| Formula | System | Method | Rh–O(H2O) bond length [Å] |
|---|---|---|---|
| [Rh(H2O)6]³⁺(aq) | octahedral, spin multiplicity 1 | B3LYP-D4/C-PCM with no outer waters | 2.040 |